Simulation summary

| Compound | System | Theory | Remark | Result |
|---|---|---|---|---|
| gaseous OF2 | name: oxygen difluoride | G0W0@ωB97X-D3(BJ)//ωB97X-D3(BJ) | not checked against measurements | binding energy of occupied level 6, counted from the highest, with levels of like energy grouped 21.2 eV; binding energy of occupied level 7, counted from the highest, with levels of like energy grouped 30.4 eV; binding energy of occupied level 8, counted from the highest, with levels of like energy grouped 39.0 eV |
| gaseous SiH(SH) | name: hydrido(sulfanyl)silicon | G0W0@ωB97X-D3(BJ)//ωB97X-D3(BJ) | not checked against measurements | binding energy of occupied level 6, counted from the highest, with levels of like energy grouped 23.0 eV |